{"formula": "Nb5TaC3N3", "sg": "P3m1, No. 156", "xc": "PET-OMat-S (machine-learned potential)", "remark": "without LO-TO splitting", "top zone-centre optical mode [cm-1]": 659}
{"formula": "Ir2Mo2Si3Ge", "sg": "P4mm, No. 99", "xc": "PET-OMat-S (machine-learned potential)", "E_f [eV per atom]": -0.19}